Calculated properties

crystal & system & theory & remark & activation barrier [eV] & reverse barrier (from the adsorbed products) [eV] \\
\hline
alpha-cristobalite SiO2 (101) surface, single silanol coverage 4.9 /nm² & reaction O-Zr(C5H5)(NMe2)2* → O-Zr(C5H5)(NMeCH2)* + HNMe2 (hydrogen transfer between ligands; following O-H* + ZrCp(NMe2)3 → O-Zr(C5H5)(NMe2)2* + HNMe2; the grafted Zr is bonded to one O of the surface), in-plane supercell area 1.63 nm² & RPBE//r2SCAN+rVV10 & not checked against measurements & 1.44 & 0.73 \\